{"compound": "Sr3HfFe2O9", "space_group": "P-3m1, No. 164", "system": "Ru dopant on a Fe site (Ru_Fe), site fraction 1/6", "method": "DFT-PBEsol", "mean density of states in a window of roughly ±0.4 eV centred on EF [states/eV per atom]": 0.316, "spin polarisation near the Fermi level [%]": -21.12, "total spin magnetic moment of the cell [μB]": 16.01}
{"compound": "CoIn4", "space_group": "Pm-3m, No. 221", "method": "DFT-PBEsol", "mean density of states in a window of roughly ±0.4 eV centred on EF [states/eV per atom]": 0.483, "Hill-averaged shear modulus GH [GPa]": 20.70, "Young's modulus (Voigt–Reuss–Hill average) [GPa]": 55.64, "elastic stiffness constant C11 [GPa]": 145.9, "elastic stiffness constant C12 [GPa]": 16.34, "elastic stiffness constant C44 [GPa]": 7.20}
{"compound": "1T-zirconium ditelluride", "space_group": "P-3m1, No. 164", "system": "Mo dopant on a Zr site (Mo_Zr), site fraction 1/9", "method": "optB88-vdW", "mean density of states in a window of roughly ±0.4 eV centred on EF [states/eV per atom]": 0.381, "spin polarisation near the Fermi level [%]": 11.03, "total spin magnetic moment of the cell [μB]": 2.208, "highest spin magnetic moment among all atomic sites [μB]": 1.753}
{"compound": "EuCu2Al", "space_group": "C2/m, No. 12", "method": "DFT-PBEsol", "mean density of states in a window of roughly ±0.4 eV centred on EF [states/eV per atom]": 1.838, "spin polarisation near the Fermi level [%]": 74.61, "highest spin magnetic moment among all atomic sites [μB]": 6.703}
{"compound": "Hf3GaN", "space_group": "Cmcm, No. 63", "system": "neutral missing N atom (v_N), simulation box of 30 atoms", "method": "hybrid DFT (HSE06)", "mean density of states in a window of roughly ±0.4 eV centred on EF [states/eV per atom]": 0.427}
{"compound": "ZrNi4In", "space_group": "F-43m", "method": "OFR2", "mean density of states in a window of roughly ±0.4 eV centred on EF [states/eV per atom]": 0.838}
{"compound": "ThRuSi3", "space_group": "I4mm", "system": "Ge substituting for Si (4-fold site), 1 in 15", "method": "DFT-PBEsol", "mean density of states in a window of roughly ±0.4 eV centred on EF [states/eV per atom]": 0.391}
{"compound": "SrMg6AlIn", "space_group": "P4mm, No. 99", "method": "DFT-PBEsol", "mean density of states in a window of roughly ±0.4 eV centred on EF [states/eV per atom]": 0.417, "Hill-averaged shear modulus GH [GPa]": 20.70, "Young's modulus (Voigt–Reuss–Hill average) [GPa]": 52.74, "highest Γ-point phonon frequency of the simulation cell [cm^-1]": 273.5, "mixing energy relative to SrMg6Al2 and SrMg6In2 in the P4/mmm structure [meV/atom]": -0.810, "isotropic Poisson ratio (VRH)": 0.274}
{"compound": "Sc3Rh2Sn", "space_group": "P4/mmm, No. 123", "method": "DFT (r2SCAN)", "mean density of states in a window of roughly ±0.4 eV centred on EF [states/eV per atom]": 0.463}
{"compound": "Mo2VSe6", "space_group": "Cm, No. 8", "system": "neutral missing Se atom (Va_Se) (site 5 of 6), simulation box of 27 atoms", "method": "r2SCAN+rVV10", "mean density of states in a window of roughly ±0.4 eV centred on EF [states/eV per atom]": 0.271, "spin polarisation near the Fermi level [%]": -9.33, "total spin magnetic moment of the cell [μB]": 0.899, "highest spin magnetic moment among all atomic sites [μB]": 0.547}
{"compound": "Ba3TiAl2O9", "space_group": "P-3m1", "method": "DFT-PBEsol", "remark": "doubtful: the average over energy may be far from the value at the Fermi level itself, and can even change the other way", "mean density of states in a window of roughly ±0.4 eV centred on EF [states/eV per atom]": 0.704}
{"compound": "Zr6FeCo5", "space_group": "Cmmm, No. 65", "method": "r2SCAN+rVV10", "mean density of states in a window of roughly ±0.4 eV centred on EF [states/eV per atom]": 0.542, "spin polarisation near the Fermi level [%]": 49.56, "highest spin magnetic moment among all atomic sites [μB]": 1.488}